Computed values

We ran DFT (PBEsol) on Ru migration along the coincidence-lattice interface of Rh(111) with Si-terminated 3C-SiC(111) (coincidence-site match of 4:3 surface cells, θ = 30°, SiC strain 0.7%, 0.7%) (remark: the same calculation in r2SCAN missed its lab check; an idealized interface) and found that its ΔE_sub of Ru relative to the most stable Ru state there is 0.00 eV and its energy of the Ru–vacancy complex on Rh sites above the most stable Ru configuration there is 1.66 eV.

When Ru diffusion along the coincidence interface of Rh(111) with Ta-terminated WC-type TaN(0001) (matched at 16:13 surface cells, rotated by 13.9°, TaN strained by 1.5% and 1.5%) is calculated with r2SCAN meta-GGA (remark: this method missed its lab check; an idealized interface), the ΔE_sub of Ru relative to the most stable Ru state there is 0.00 eV and the energy of the Ru–vacancy complex on Rh sites above the most stable Ru configuration there is 1.33 eV.

We ran r2SCAN meta-GGA on migration of Ru atoms through the bulk rhodium lattice (remark: this method missed its lab check) and found that its ΔE_sub of Ru relative to the most stable Ru state there is 0.00 eV.

We ran DFT (PBEsol) on migration of Ru atoms through the bulk copper lattice (remark: the same calculation in r2SCAN missed its lab check) and found that its ΔE_sub of Ru relative to the most stable Ru state there is 0.00 eV and its energy of the Ru–vacancy complex on Cu sites above the most stable Ru configuration there is 1.23 eV.